Calculated properties

tetragonal rutile SnO2, -1.5% (001) biaxial strain; PW91; elastic strain energy 4.362 meV per atom; avg. in-plane stress (+ = tension) -3.747 GPa